Calculated properties

We ran r2SCAN+rVV10 on polar orthorhombic (Pca21) Hf0.5Zr0.5O2 with Sr on 3.12% of the cation sites and compensating vacancies on 1.56% of the O sites ((001) film, +2% biaxial strain, Zr16Hf15SrO63 SQS cell, homogeneous polarization switching via the tetragonal phase) (remark: not checked against measurements; the tetragonal structure is no minimum here, so the path may pass by others) and found that its energy of the reversed state relative to the start, with the dopants left in place is 22.6 meV per formula unit and its spontaneous polarization (half the charge switched along c) is 41.4 μC/cm².